## wurtzite GaN [P63mc], Pd on Ga's site, charge 0, spin 3/2, about C3v symmetry, nucleus: N with 4 Ga at 1.94 to 1.95 Å, 4.92 Å from the atom with the most spin, mean of 6 alike
PBEsol on HSE06 geometries results
a_iso(¹⁴N): 1.23 MHz
dipolar hyperfine coupling T of ¹⁴N (A∥ = A_iso + 2T): 0.39 MHz
CQ(¹⁴N): -0.07 MHz
atomic spin population (Voronoi partitioning): 0.021 electrons

## cubic IrAl [Pm3̄m], randomly located nitrogen interstitial defects (N_i), 11.8 per 100 host lattice sites, initially placed at the site picked by a machine-learned interatomic potential
LDA on PBEsol geometries results
remark: the interstitials may not be on their most stable site; many interstitials left their starting site
energy difference per interstitial, starting on the DFT-searched site instead of the original site: 0.03 eV

## adsorbed Cl₂ on bare Pd(111), coverage 0.95 per nm², reacted: split into 2 × Cl (on Pd), 1 Cl-Cl bond opened
r2SCAN+rVV10 results
length of the shortest adsorbate-to-surface Cl-Pd bond: 2.42 Å

## anatase TiO₂(001) hydroxylated to 4.7 terminal OH groups/nm², O atom (in HI2OTi; bonded to H and Ti, and to Ti of the surface; donating an H bond to O) of the adsorbed product of the step O-TiI3* + H2O → O-TiI2(OH)* + HI (earlier: TiI4 binds at O-H and loses I as HI), coverage = 0.78/nm2
r2SCAN ΔSCF on r2SCAN+rVV10 geometries results
remark: its lab check passed, but had no case like this; the real surface's full reconstruction is left out; the product may have lower forms
O 1s binding energy (referenced to the vacuum level of the adsorbate-free surface, calibrated to one measured line): 536.46 eV
O 1s CLS relative to the substrate component: 0.81 eV
initial-state contribution to the substrate-referenced oxygen 1s binding-energy shift: 0.00 eV
final-state relaxation term in BE(O 1s) − BE(substrate O 1s): 0.81 eV